Computed values

We ran r2SCAN on SmPd2Pb (space group P63/mmc) and found that its ρ_calc is 11.04 g/cm³, its decomposition energy ΔEd (compound minus competing phases) is 10 meV atom⁻¹ and its density of states at the Fermi level is 0.49 per eV per atom.
We ran r2SCAN on Be2SiS2Br4 (space group Ibam) and found that its V/N is 28 A^3/atom.
We ran r2SCAN on Mn2Co2Ni2SnGe (space group Amm2, #38) and found that its V/N is 13 A^3/atom.
When a (21-1)-oriented Ca8Hf3GeO16 surface (space group P21/m, #11) (terminated at a different atomic plane) is calculated with r2SCAN, the E_surf is 1.0 J m-2.
We ran r2SCAN on MnNiSi (space group Pnma, #62) and found that its area-weighted mean surface energy from the Wulff construction is 1.90 J m-2, its area fraction of the dominant facet family in the Wulff shape is 34 %, its equilibrium morphology flatness is 1.04, its Wulff shape elongation is 1.01, its particle sphericity from the Wulff construction is 0.95 and its formation energy of a 5 nm nanoparticle is -0.349 eV atom⁻¹.
We ran r2SCAN on the (213) surface of Na3VO4 (space group I-42m) (remark: perhaps lowered by a distortion) and found that its E_surf is 0.7 J m-2.
When ZnAlGe2Te5 (space group P3m1) is calculated with r²SCAN+rVV10, the enthalpy of formation is -0.2 eV atom⁻¹.
When Ca6HgSn2Te9 (space group P-31m, #162) is calculated with r2SCAN, the V/N is 32 A^3/atom.